| Compound | Case | Method | Remark | Energy relative to the polar orthorhombic Pca2_1 phase [meV per formula unit] |
|---|---|---|---|---|
| antipolar orthorhombic (Pbca) ZrO2 with La on 12.5% of the cation sites and F on 6.25% of the anion sites | stress-free, one quasi-random Zr28La4O60F4 cell | HSE06 on r2SCAN+rVV10 geometries | not checked against measurements | 2.4 |
| antipolar orthorhombic (Pbca) HfO2 with Y on 6.25% of the cation sites and F on 3.12% of the anion sites | stress-free, one quasi-random Hf30Y2O62F2 cell | DFT-LDA | not checked against measurements | -16.0 |
| Ti-substituted Pbca HfO2 (antipolar orthorhombic), Ti/(all cations) = 3.12% | cell and ions relaxed to zero stress, single Hf31TiO64 SQS cell | DFT (PBEsol) | not checked against measurements | -16.0 |
| charge-compensated In-doped tetragonal HfO2 (P42/nmc) with In on 6.25% of cation sites and vacancies on 1.56% of O sites | cell and ions relaxed to zero stress, single Hf30In2O63 SQS cell | DFT (r2SCAN) | the same calculation in r2SCAN+rVV10 missed its lab check; the tetragonal cell is distorted, and is tetragonal only on average | 49.8 |
| non-polar orthorhombic (Pbcn) HfO2 with N on 3.12% of the anion sites and compensating vacancies on 1.56% of the O sites | stress-free, Hf32O61N2 cell | DFT (PBEsol) | not checked against measurements | 90.6 |
| (Ga, Ta)-codoped t-Hf0.5Zr0.5O2 (P42/nmc) with dopants on 6.25% and 6.25% of cation sites, respectively | cell and ions relaxed to zero stress, single Hf14Zr14Ga2Ta2O64 SQS cell | DFT (r2SCAN) | the same calculation in r2SCAN+rVV10 missed its lab check; the tetragonal cell has distorted in this method | 16.4 |
| Si-substituted Pbca Hf0.5Zr0.5O2 (antipolar orthorhombic), Si/(all cations) = 6.25% | cell and ions relaxed to zero stress, single Hf15Zr15Si2O64 SQS cell | DFT (PBEsol) | not checked against measurements | 14.7 |
| charge-compensated In-doped tetragonal Hf0.5Zr0.5O2 (P42/nmc) with In on 12.5% of cation sites and vacancies on 3.12% of O sites | cell and ions relaxed to zero stress, single Hf14Zr14In4O62 SQS cell | DFT (PBEsol) | the same calculation in r2SCAN+rVV10 missed its lab check | 8.4 |
| antimony-doped o-Hf0.5Zr0.5O2 (Pbcn), dopant content 12.5% of cation sites, compensating oxygen-vacancy content 3.12% of oxygen sites | cell and ions relaxed to zero stress, single Hf14Zr14Sb4O62 SQS cell | DFT (PBEsol) | not checked against measurements | 58.6 |
| Si-substituted Pbca ZrO2 (antipolar orthorhombic), Si/(all cations) = 3.12% | cell and ions relaxed to zero stress, single Zr31SiO64 SQS cell | DFT-LDA | not checked against measurements | -1.2 |
| antipolar orthorhombic (Pbca) Hf0.5Zr0.5O2 where Ge occupies 3.12% of the cation sites and uncompensated vacancies occupy 1.56% of the O sites | cell and ions relaxed to zero stress, single Zr16Hf15GeO63 SQS cell | r2SCAN+rVV10 | not checked against measurements | -7.8 |
| co-substituted orthorhombic HfO2 (space group Pbcn, No. 60) with 12.5% Ta occupancy of the cation sites and 6.25% N occupancy of the anion sites | cell and ions relaxed to zero stress, single Hf28Ta4O60N4 SQS cell | r2SCAN+rVV10 | not checked against measurements | 51.2 |